S2Sb2Te (space group I41md) (cell parameters taken from Ga2S2Te) was studied in WC, where its density of states N(E) averaged over approximately E_F ± 0.2 eV equals 0.623 states/eV per atom.
Within PBE+D3(BJ), AsB2N (space group Cmm2) is found to have a mass density of 3.344 g/cc, a ⟨d_NN⟩ of 1.586 angstrom, a length of lattice vector a of 2.905 angstrom, a unit cell dimension b of 7.278 angstrom, a unit-cell parameter c of 5.192 angstrom and a mean distance d_avg of the 3 nearest atoms from the As site of 1.894 angstrom.
Ag3AsSe3 (space group R3c) (+0.75% biaxial strain parallel to (0001)) was studied in PBEsol, where its calculated minimum direct energy gap equals 0.846 eV.
Al2As3Ga3Sb2 (space group I-4m2) (uniaxial [110] strain of +1.5%, laterally clamped) was studied in PBE, where its total energy per atom referenced to zero strain equals 1.497 meV atom⁻¹ and its uniaxial stress (tension positive) equals 1.302 GPa.
Eu2STe (space group P4/mmm) was studied in MACE-MPA-0 (machine-learned potential), where its average volume per atom equals 30.5 Å³/atom.
Within PW91, lead zirconate (space group P4mm) is found to have a hole effective mass (harmonic mean over directions) of 0.584 m_0.
Within r²SCAN, Ir2Co3 (space group Immm) (-2.25% biaxial strain in the (001) plane, other dimensions held) is found to have a calculated bandgap of 0.00 eV.
Within PBEsol, W2Ta2Ge3Si5 (space group Pm) is found to have a mass density of 10.45 g/cc, a ⟨d_NN⟩ of 2.649 angstrom, a length of lattice vector a of 4.658 angstrom, a unit cell dimension b of 4.623 angstrom, a unit-cell parameter c of 8.027 angstrom and a lattice parameter β (conventional cell) of 90.53 degrees.